DFT results

HSE06 run on 6H-SiC, started as P63mc (form 2) finished: calculated minimum direct energy gap = 4.157 eV [measured: SiC (cubic, F-43m): smallest direct gap = 6.0 eV (300 K)]